First-principles data

Task: estimate the r²SCAN result for an O atom (of a hydroxyl; neighbours In at 2.12 Å (which has 6 O), In at 2.20 Å (5 O); H at 0.968 Å; 0.97 Å from the defect) at an O vacancy holding two H (charge +2; as one H on metal and a hydroxyl; the missing O was bonded to 3 In; nearest metals In at 1.8 Å, In at 2.3 Å, In at 2.3 Å, In at 3.2 Å and In at 3.6 Å) in amorphous In-Ga-Zn oxide (In:Ga:Zn = 10:1:1) (remark: such values missed their lab check; a learned potential made the glass).
Answer: C_Q (e²qQ/h) of ¹⁷O -6.86 MHz and EFG asymmetry parameter η 0.65

Q: What does r2SCAN on r2SCAN+rVV10 geometries give for the reaction Si-C + NH3 → Si-NH2 + H-C of one molecule with one Si-C bond in H-free amorphous silicon oxycarbide with 9 at.% C (Si42C10O64 model) (at one 1.89 Å bond picked as typical, with the attacked Si bonded to 3 O and 1 C, and the leaving C to 4 Si at angles of 107°, 114° and 117° to the bond) (remark: the same calculation in r2SCAN+rVV10 missed its lab check on reaction energies; the glass is a bond-switching model)?
A: The energy of the product minus that of the free molecule plus the empty glass is 1.93 eV.

Q: What does HSE06 ΔSCF on r2SCAN+rVV10 geometries give for an O atom (in CO2; bonded to C, and to Hf of the surface) of reacted CO2 (turned into CHO3 (with OH from the slab, on Hf)) on amorphous HfO2 bearing 6.7 OH groups per square nanometer (coverage 0.84 per nm²) (remark: its lab check passed, but had no case like this; one small patch, and a learned potential made the glass; other products may be lower)?
A: The oxygen 1s ionisation energy referred to the adsorbate-free surface's vacuum level after calibration against a single measured line is 536.27 eV and the O 1s core-level shift with respect to the substrate line is 1.92 eV.

Task: estimate the HSE06 on r2SCAN+rVV10 geometries result for tetragonal (P42/nmc) Hf0.5Zr0.5O2 co-doped with Gd on 6.25% and Ga on 6.25% of the cation sites, with compensating vacancies on 3.12% of the O sites (stress-free, one quasi-random Hf14Zr14Gd2Ga2O62 cell) (remark: not checked against measurements; 4f levels left out).
Answer: energy of the highest filled state with respect to the polar Pca2_1 phase's, with the anions as the alignment reference -0.10 eV and conduction band minimum relative to that of the polar Pca21 phase (aligned at the anions) 0.20 eV

Q: What does r2SCAN with a full core hole give for an O atom (of a hydroxyl; neighbours Zn at 2.10 Å (which has 4 O), In at 2.25 Å (6 O), In at 2.32 Å (6 O); H at 0.973 Å; 0.97 Å from the defect) at interstitial H (charge +1; as a hydroxyl; nearest metals Zn at 2.3 Å, Zn at 2.5 Å, In at 2.5 Å, In at 2.7 Å and In at 2.9 Å) in a-InGaZnO (In:Ga:Zn = 5:1:6) (1 eV broadening, energy scale calibrated to ZnO's measured peak) (remark: such values missed their lab check; a learned potential made the glass)?
A: The O K-edge absorption onset at a cross section of 0.25 Mb is 533.49 eV, the centroid energy of the O K-edge absorption spectrum between 528 and 548 eV is 538.77 eV, the position of the 1st of 2 absorption peaks at the O K edge is 535.5 eV and the O K-edge NEXAFS peak energy (2nd peak out of 2) is 538.5 eV.

Task: estimate the r²SCAN result for a Co dopant on an Al site (Co(Al)) in RuAl (Pm-3m) (rich limits set by the pure elements or spontaneous vacancies, ignoring other compounds) (remark: not checked against measurements).
Answer: solution energy of Co under Ru-rich conditions, relative to bulk Co 0.38 eV and solution energy of Co under Al-rich conditions, relative to bulk Co 1.80 eV

Q: What does r2SCAN with HSE06 band edges give for a Re dopant on a C site (Re(C)) in 4H-SiC (P6_3mc) (on the 2a site with 4 Si neighbours at a mean 1.89 Å, with the pure elements as reservoirs) (remark: not converged with the cell's size; not checked against measurements)?
A: The defect formation energy at mid-gap is 7.94 eV and the thermodynamically stable charge state at EF = E_VBM + Eg/2 is 1 e.

Q: What does GGA-PBEsol give for wurtzite-structure GaN containing 8.33 at.% zinc and 4.17 at.% tantalum relative to total cations (stress-free, one quasi-random Ga42Zn4Ta2N48 cell) (remark: not checked against measurements)?
A: The √(C33^D/ρ) is 7.50 km s⁻¹.